According to r2SCAN, an additional F atom in a-WSi2 (mean over cells, at the highest saddle of the easiest endless path) (remark: a learned potential made the glass) has a distance from F to the nearest host atom of 1.72 Å and a coordination number of F of 2.
At the r2SCAN level, an additional F atom in a-WN (mean over cells, at the highest saddle of the easiest endless path) (remark: a learned potential made the glass) shows a distance from F to the nearest host atom of 1.99 Å and a coordination number of F of 4.3.
At the r2SCAN level, an additional F atom in a-TaN (mean over cells, at the most stable site) (remark: a learned potential made the glass) shows a distance from F to the nearest host atom of 2.14 Å and a coordination number of F of 3.3.
According to r2SCAN, an additional F atom in a-Ti42Si8N50 (mean over cells, at the highest saddle of the easiest endless path) (remark: a learned potential made the glass) has a distance from F to the nearest host atom of 1.90 Å and a coordination number of F of 4.3.